Q: What does LAK on r2SCAN geometries give for an In atom (bonded to 6 O; 3.51 Å from the defect) at an O vacancy holding two H (charge 0; as two H on metals; the missing O was bonded to 2 In and 1 Ga; nearest metals Ga at 1.9 Å, In at 2.0 Å, In at 2.5 Å, Zn at 3.1 Å and Ga at 3.4 Å) in a-InGaZnO₄ model prepared by cooling at 3 K/ps (remark: such values missed their lab check, which had only other elements; a learned potential made the glass)?
A: The ¹¹⁵In C_Q is 195 MHz.